First-principles data

| Compound | Case | Method | Remark | Result |
|---|---|---|---|---|
| amorphous Si<sub>2</sub>N<sub>2</sub>O with surface concentrations [NH<sub>2</sub>] = 1.7 nm⁻², [OH] = 3.4 nm⁻² and [NH] = 3.4 nm⁻² | etch step (*N)(*O)2Si(OH) + H2O(g) + H2O(g) → (*N)(*O)Si(OH)2 + *OH + H2O(g) (H2O breaking the Si-O back bond, with a second H2O as the proton's relay), initial d(Si-O) = 1.62, 1.63, 1.63 Å and d(Si-N) = 1.71 Å at the reacting Si, 1.63 Å bond broken, cell area 1.18 nm² | r2SCAN+rVV10 | not checked against measurements; its edge-sharing tetrahedra may be unusually reactive; one patch of a glass that a learned potential made; one site of one small amorphous model; the surface is metastable, as it has a lower form | overall reaction energy (isolated reactants to isolated products) 0.03 eV; reaction energy from separated reactants to adsorbed products -1.05 eV |
| H_Ni defect at a site 3.4 Å under the (100) surface of ferromagnetically ordered Ni | H at the side of the vacancy, vacancy formation included | RPBE on rescaled rev-vdW-DF2 geometries | the same calculation in rev-vdW-DF2 missed its lab check on pure metals | H-for-Ni substitution energy vs. ½ H<sub>2</sub>(g) and ferromagnetic bulk Ni 1.42 eV; ΔE<sub>seg</sub> (this site minus the equivalent site at 5.2 Å depth) 0.06 eV |
| a shorted capacitor of polar (Pca21) Hf0.5Zr0.5O2 (001) between Ti-ended TiN(111) electrodes | 8 cation planes thick, ordered alloy, rock-salt TiN strained to fit the film, abrupt single-domain model, polarization counted from cubic fluorite, with 1/2 H added for each outermost cation at its top interface, polarized away from the top interface | PBEsol with a finer k-mesh on r2SCAN+rVV10 geometries | not checked against measurements; the film became distorted at an interface; the reference film became distorted at an interface; includes any change in the interface's reconstruction | hydrogenation energy of the interface relative to the stoichiometric one, referenced to H<sub>2</sub> at 0 K, uncorrected -0.68 eV per H added |
| CH<sub>3</sub>CH<sub>2</sub>I(ads) → CH<sub>2</sub>CH<sub>2</sub>I(ads) + H(ads) on Ru(0001) at a CH<sub>2</sub>CHCH<sub>2</sub> precoverage of 2.9 nm⁻² | slab area 1.02 × 10⁻¹⁴ cm² per cell | rev-vdW-DF2 | this method missed its lab check on clean surfaces' barriers | reaction barrier measured from the adsorbed reactant 0.93 eV |